DFT results

PBEsol, for the best-conducting or the mean polarisation run on HfVP (I4/mmm), wavelength: 450, thickness: 10 finished: lowest plasmon energy for the electric field along the most conductive direction or averaged over directions = 20.40 eV
r2SCAN+rVV10, for the best-conducting or the mean polarisation run on CrB-type CaSi finished: lowest plasmon energy for the electric field along the most conductive direction or averaged over directions = 13.08 eV
r2SCAN, for the best-conducting or the mean polarisation run on Sc₂Rh₆C (No. 225) finished: lowest plasmon energy for the electric field along the most conductive direction or averaged over directions = 9.95 eV
PBEsol, for the best-conducting or the mean polarisation run on Li₃Sn (No. 225), wavelength: 800, thickness: 10 finished: lowest plasmon energy for the electric field along the most conductive direction or averaged over directions = 1.99 eV
r2SCAN+rVV10, for the best-conducting or the mean polarisation run on PdAuTe₄ (No. 10) (remark: above a zero of ε1 at 7.60 eV that is too damped to count) finished: lowest plasmon energy for the electric field along the most conductive direction or averaged over directions = 17.96 eV
r2SCAN, for the best-conducting or the mean polarisation run on SrSb (No. 194) (remark: above a zero of ε1 at 3.30 eV that is too damped to count) finished: lowest plasmon energy for the electric field along the most conductive direction or averaged over directions = 11.57 eV
PBEsol, for the best-conducting or the mean polarisation run on CaPd₂Ge₂ (No. 139), wavelength: 633, thickness: 10 (remark: above a zero of ε1 at 2.44 eV that is too damped to count) finished: lowest plasmon energy for the electric field along the most conductive direction or averaged over directions = 14.00 eV
r2SCAN+rVV10, for the best-conducting or the mean polarisation run on PdCdAs (No. 216) finished: lowest plasmon energy for the electric field along the most conductive direction or averaged over directions = 8.00 eV